Simulation summary

Within r2SCAN+rVV10, silicon potassium boron lithium oxide glass (Si0.51K0.28B0.16Li0.05O1.425) (remark: a learned potential made the glass; the cells have voids) is found to have a constant-volume specific heat (harmonic approximation, 500 K) of 0.967 J g⁻¹ K⁻¹ and a constant-volume specific heat (harmonic approximation, 600 K) of 1.02 J g⁻¹ K⁻¹. SiBON glass (33.9 at.% Si, 8.5 at.% B, 11.5 at.% O and 46.1 at.% N) was studied in r2SCAN+rVV10 (remark: a learned potential made the glass), where its constant-volume specific heat (harmonic approximation, 500 K) equals 0.998 J g⁻¹ K⁻¹ and its constant-volume specific heat (harmonic approximation, 600 K) equals 1.08 J g⁻¹ K⁻¹. Within r2SCAN+rVV10, Zr-doped SiO2 glass (19 cation % Zr) (remark: a learned potential made the glass) is found to have a constant-volume specific heat (harmonic approximation, 100 K) of 0.244 J g⁻¹ K⁻¹, a constant-volume specific heat (harmonic approximation, 150 K) of 0.373 J g⁻¹ K⁻¹, a constant-volume specific heat (harmonic approximation, 200 K) of 0.481 J g⁻¹ K⁻¹, a constant-volume specific heat (harmonic approximation, 250 K) of 0.570 J g⁻¹ K⁻¹, a constant-volume specific heat (harmonic approximation, 300 K) of 0.644 J g⁻¹ K⁻¹ and a constant-volume specific heat (harmonic approximation, 400 K) of 0.756 J g⁻¹ K⁻¹. Within r2SCAN, Fe-Co-Ta glass (34 at.% Co and 11 at.% Ta, balance Fe) (remark: a learned potential made the glass; some cells are partly ordered) is found to have a constant-volume specific heat (harmonic approximation, 500 K) of 0.342 J g⁻¹ K⁻¹ and a constant-volume specific heat (harmonic approximation, 600 K) of 0.345 J g⁻¹ K⁻¹. Within r2SCAN+rVV10, SiZrON glass (31.8 at.% Si, 9 at.% Zr, 14.2 at.% O and 45 at.% N) (remark: a learned potential made the glass) is found to have a constant-volume specific heat (harmonic approximation, 500 K) of 0.772 J g⁻¹ K⁻¹ and a constant-volume specific heat (harmonic approximation, 600 K) of 0.822 J g⁻¹ K⁻¹. Within r2SCAN+rVV10, amorphous B46H38N16 at 1.966 g/cm³ (remark: a learned potential made the glass) is found to have a constant-volume specific heat (harmonic approximation, 500 K) of 1.89 J g⁻¹ K⁻¹ and a constant-volume specific heat (harmonic approximation, 600 K) of 2.13 J g⁻¹ K⁻¹. titanium zirconium magnesium oxide glass (Ti0.6Zr0.28Mg0.12O1.88) was studied in r2SCAN+rVV10 (remark: a learned potential made the glass), where its constant-volume specific heat (harmonic approximation, 100 K) equals 0.213 J g⁻¹ K⁻¹, its constant-volume specific heat (harmonic approximation, 150 K) equals 0.351 J g⁻¹ K⁻¹, its constant-volume specific heat (harmonic approximation, 200 K) equals 0.461 J g⁻¹ K⁻¹, its constant-volume specific heat (harmonic approximation, 250 K) equals 0.544 J g⁻¹ K⁻¹, its constant-volume specific heat (harmonic approximation, 300 K) equals 0.604 J g⁻¹ K⁻¹ and its constant-volume specific heat (harmonic approximation, 400 K) equals 0.682 J g⁻¹ K⁻¹. Fe-Ni-B glass (16 at.% Ni and 15 at.% B, balance Fe) was studied in r2SCAN (remark: a learned potential made the glass), where its constant-volume specific heat (harmonic approximation, 100 K) equals 0.237 J g⁻¹ K⁻¹, its constant-volume specific heat (harmonic approximation, 150 K) equals 0.332 J g⁻¹ K⁻¹, its constant-volume specific heat (harmonic approximation, 200 K) equals 0.387 J g⁻¹ K⁻¹, its constant-volume specific heat (harmonic approximation, 250 K) equals 0.420 J g⁻¹ K⁻¹, its constant-volume specific heat (harmonic approximation, 300 K) equals 0.441 J g⁻¹ K⁻¹ and its constant-volume specific heat (harmonic approximation, 400 K) equals 0.465 J g⁻¹ K⁻¹. Within r2SCAN+rVV10, amorphous Si60Al25B15 oxynitride with 42% N (remark: a learned potential made the glass) is found to have a constant-volume specific heat (harmonic approximation, 500 K) of 1.01 J g⁻¹ K⁻¹ and a constant-volume specific heat (harmonic approximation, 600 K) of 1.08 J g⁻¹ K⁻¹. Within r2SCAN+rVV10, In-Si-O glass (cation ratio In:Si = 84:16) (remark: a learned potential made the glass) is found to have a constant-volume specific heat (harmonic approximation, 500 K) of 0.453 J g⁻¹ K⁻¹ and a constant-volume specific heat (harmonic approximation, 600 K) of 0.468 J g⁻¹ K⁻¹. Within r2SCAN, Co2FeSi glass (remark: a learned potential made the glass; some cells are partly ordered) is found to have a constant-volume specific heat (harmonic approximation, 500 K) of 0.474 J g⁻¹ K⁻¹ and a constant-volume specific heat (harmonic approximation, 600 K) of 0.480 J g⁻¹ K⁻¹. Within r2SCAN+rVV10, amorphous Ge30Te43Se27 (remark: a learned potential made the glass) is found to have a constant-volume specific heat (harmonic approximation, 500 K) of 0.251 J g⁻¹ K⁻¹ and a constant-volume specific heat (harmonic approximation, 600 K) of 0.252 J g⁻¹ K⁻¹. Si0.605N0.395:H glass (14 at.% H, ρ = 2.393 g/cm³) was studied in r2SCAN+rVV10 (remark: a learned potential made the glass), where its constant-volume specific heat (harmonic approximation, 100 K) equals 0.223 J g⁻¹ K⁻¹, its constant-volume specific heat (harmonic approximation, 150 K) equals 0.388 J g⁻¹ K⁻¹, its constant-volume specific heat (harmonic approximation, 200 K) equals 0.533 J g⁻¹ K⁻¹, its constant-volume specific heat (harmonic approximation, 250 K) equals 0.655 J g⁻¹ K⁻¹, its constant-volume specific heat (harmonic approximation, 300 K) equals 0.754 J g⁻¹ K⁻¹ and its constant-volume specific heat (harmonic approximation, 400 K) equals 0.899 J g⁻¹ K⁻¹. Within r2SCAN+rVV10, B0.4C0.24N0.36:H glass (50 at.% H, ρ = 1.810 g/cm³) (remark: a learned potential made the glass; the glass is under strong stress) is found to have a constant-volume specific heat (harmonic approximation, 500 K) of 1.94 J g⁻¹ K⁻¹ and a constant-volume specific heat (harmonic approximation, 600 K) of 2.21 J g⁻¹ K⁻¹. Within r2SCAN+rVV10, IGTO glass (Sn:Ga:In = 52:28:20) (remark: a learned potential made the glass) is found to have a constant-volume specific heat (harmonic approximation, 500 K) of 0.464 J g⁻¹ K⁻¹ and a constant-volume specific heat (harmonic approximation, 600 K) of 0.480 J g⁻¹ K⁻¹. amorphous Ta44Zr33Al23 oxide was studied in r2SCAN+rVV10 (remark: a learned potential made the glass), where its constant-volume specific heat (harmonic approximation, 100 K) equals 0.147 J g⁻¹ K⁻¹, its constant-volume specific heat (harmonic approximation, 150 K) equals 0.226 J g⁻¹ K⁻¹, its constant-volume specific heat (harmonic approximation, 200 K) equals 0.289 J g⁻¹ K⁻¹, its constant-volume specific heat (harmonic approximation, 250 K) equals 0.338 J g⁻¹ K⁻¹, its constant-volume specific heat (harmonic approximation, 300 K) equals 0.374 J g⁻¹ K⁻¹ and its constant-volume specific heat (harmonic approximation, 400 K) equals 0.423 J g⁻¹ K⁻¹.